r²SCAN+SOC predicts that the (100) surface of BaRu2Ge2 (Fddd) (7.9 Å film) has a DOS within ~0.2 eV of E_F of 0.659 states/eV per atom.
PBEsol gives BaSrAg2Sb2Se6 (Pm, monoclinic) (remark: doubtful) a reciprocal of the direction-averaged inverse hole effective mass of 0.810 m₀.
CAM-B3LYP gives an I dopant on a Br site (I_Br) in Y3O4Br (Cmcm, orthorhombic) (x_I = 25%) a calculated max. energy gap near E_F of 8.612 eV and a calculated HOMO-LUMO energy gap ΔE_HL of 8.612 eV.
HSE12s gives HfPd2Ag (110) (P4/mmm, tetragonal) (slab thickness = 4.8 Å) (remark: doubtful: it includes the strain energy of another functional's geometry) a specific surface energy of 1.3 J/m^2.
PBEsol predicts that a Fe dopant on a Cr site (Fe_Cr) in Ta3Mo4Cr (P4/mmm, tetragonal) (substituted fraction x = 1/4) has a DOS within ~0.4 eV of E_F of 0.614 states/eV per atom, a spin polarisation of the electronic states near the Fermi level of 5.98 %, a total spin magnetic moment of the cell of 1.512 μB and a maximum local spin moment of 1.819 μB.
WC predicts that MgCd2ZnS4 (11-20) (R3m, rhombohedral) (slab thickness = 10.0 Å) has a VBM depth below vacuum of 6.0 eV.
rev-vdW-DF2 predicts that Ta3Nb3B8 (P-1, triclinic) (remark: doubtful: it includes the strain energy of another functional's geometry) has a formation energy per atom of -0.8 eV/atom.
HSEsol gives Y6AlSb2 (10-10) (P-62m, hexagonal) (slab thickness = 7.1 Å) a DOS within ~0.2 eV of E_F of 0.733 states/eV per atom.
AM05 gives a neutral P interstitial in In7N2PAs4 (Imm2) (28-atom cell) (remark: doubtful: the moment doesn't fit the electron count, so bands are partly filled on this k-mesh) a calculated HOMO-LUMO energy gap ΔE_HL of 0.000 eV.
LDA predicts that a Cd dopant on an In site (Cd_In) (site 2 of 2) in KScIn2Br6 (R3, rhombohedral) (substituted fraction x = 1/6) (remark: doubtful: the moment doesn't fit the electron count, so bands are partly filled on this k-mesh) has a total spin magnetic moment of the cell of 0.748 μB and a maximum local spin moment of 0.161 μB.
HSE06 predicts that an O dopant on a N site (O_N) (site 2 of 4) in Hf3Zr5N8 (P-1, triclinic) (substituted fraction x = 1/16) has a DOS within ~0.4 eV of E_F of 0.264 states/eV per atom.
r²SCAN+D3(BJ) predicts that a sheet of Al2S2Se (C2/m) (2 layers) has a calculated E_g of 2.6 eV.
HSE12 gives BaPd2Al (R-3m, rhombohedral) a DOS within ~0.4 eV of E_F of 0.387 states/eV per atom.
r2SCAN gives the (110) surface of ZrRuCoGa (F-43m) (4.3 Å film) a mean NN distance of 2.488 Å, a z_max − z_min of the slab's atomic positions of 2.432 Å and a separation of the closest pair of atoms of 2.451 Å.
HSE06 predicts that BaPtZn3 (010) (Cmc21, orthorhombic) (slab thickness = 18.0 Å) has a calculated E_g of 0.0 eV.
r2SCAN gives a Sn dopant on a Ga site (Sn_Ga) (site 2 of 3) in Sr2Ga3Al (P-6m2, hexagonal) (substituted fraction x = 1/12) (remark: doubtful) an energy of substitution of -0.3 eV.
HSE06 predicts that a sheet of Mn2Ga2Se5 (P-3m1) (2 layers) (remark: not the ground state) has a net magnetic moment μ of 1.1 μ_B/atom.
r2SCAN predicts that the (001) surface of Al2V2O7 (C2/c) (9.7 Å film) has an electron affinity of 5.0 eV.
LDA gives divanadium trisulfide (V2S3) (R-3c, rhombohedral) a DOS within ~0.2 eV of E_F of 0.486 states/eV per atom.
PET-MAD-S 1.6 (machine-learned potential) predicts that RbTlIn2Cl4 (P2/m) has a Hill-averaged shear modulus G_H of 5.90 GPa, an aggregate Young's modulus Y (VRH) of 16.01 GPa, a highest Γ-point phonon frequency of the simulation cell of 145.9 cm-1, a ν_H of 0.357, a v_L (polycrystal) of 2.546 km s⁻¹ and a polycrystalline shear wave velocity of 1.200 km s⁻¹.
r2SCAN gives CrPd8 (100) (I4/mmm, tetragonal) (slab thickness = 4.1 Å) (remark: not the ground state; doubtful) a specific surface energy of 1.8 J/m^2.
HSE06 predicts that BaSrZrMnO6 (F-43m) (remark: not the ground state) has a crystallographic density D_x of 6.126 g cm⁻³, a mean NN distance of 2.107 Å, a cell length a of 7.971 Å, an average distance from Sr to its 12 nearest neighbors of 2.820 Å and an average distance from Ba to its 12 nearest neighbors of 2.820 Å.
r²SCAN+rVV10 gives a Ti dopant on a W site (Ti_W) in 2H-tungsten(IV) telluride (x_Ti = 12.5%) (remark: doubtful: the moment doesn't fit the electron count, so bands are partly filled on this k-mesh) a total spin magnetic moment of the cell of 1.443 μB and a maximum local spin moment of 0.283 μB.
PET-OMAD-S+D3(BJ) (machine-learned potential) gives Cs2Te3 (Cmc21, orthorhombic) a formation energy per atom of -0.8 eV/atom.
r2SCAN predicts that a Cl dopant on a S site (Cl_S) (site 5 of 8) in CdHg2Zn5S8 (P3m1, trigonal) (substituted fraction x = 1/24) has a cell length a of 3.928 Å, a lattice parameter c of 26.42 Å, an average nearest-neighbor distance at the 4-coordinate dopant site of 2.658 Å and a relative variation of the volume per atom of 1.339 %.
r²SCAN+SOC gives SrPtAs (11-20) (P-6m2, hexagonal) (slab thickness = 8.5 Å) an E_vac − E_F of 3.6 eV.
PBEsol gives the neutral Sb vacancy (V_Sb) in Nb5GaSb2 (C2/c, monoclinic) (periodic cell with 32 atoms) a DOS within ~0.4 eV of E_F of 0.668 states/eV per atom.
HSE06 predicts that Cs2AsP2 (C2/m) has an average distance from As to its 2 nearest neighbors of 2.269 Å and an average distance from P to its 2 nearest neighbors of 2.204 Å.
HISS predicts that Ba2MgS2I2 (I4/mmm, tetragonal) has a calculated E_g of 3.7 eV.
r2SCAN predicts that MnPd2Ga (100) (I4/mmm, tetragonal) (slab thickness = 5.9 Å) has an E_vac − E_F of 4.3 eV.
r2SCAN gives Cd2Ga8P8SeS (Pm, monoclinic) a calculated E_g of 1.8 eV.
rev-vdW-DF2 predicts that the (101) surface of Ta5W4Mo (P4/mmm) (12.6 Å film) has an E_vac − E_F of 4.2 eV.